DFT results

Hf2CoIn intermetallic (space group P4/mmm, no. 123), spins alternating (001) planes by r²SCAN (remark: doubtful: it includes the strain energy of another functional's geometry) => energy relative to the ferromagnetic start -0.61 meV per Co atom
WCo2Pt intermetallic (space group I-4m2, no. 119), no spin by RPA@PBEsol (remark: doubtful: it includes the strain energy of another functional's geometry) => energy relative to the ferromagnetic start 46.03 meV per Co atom
WCo3 intermetallic (space group Pm-3n, no. 223), spins alternating (111) planes by HSE06 (remark: doubtful: it includes the strain energy of another functional's geometry) => energy relative to the ferromagnetic start 56.16 meV per Co atom
Co4Au (space group I4/m), spins alternating (001) planes by HISS (remark: doubtful: it includes the strain energy of another functional's geometry) => energy relative to the ferromagnetic start 200.1 meV per Co atom